Computed values

- Pt5NiAu4 (No. 123): r²SCAN (remark: doubtful: it includes the strain energy of another functional's geometry) heat of formation 0.03 eV atom⁻¹
- RhNi3Ag4 (No. 160): GGA-PBEsol heat of formation 0.24 eV atom⁻¹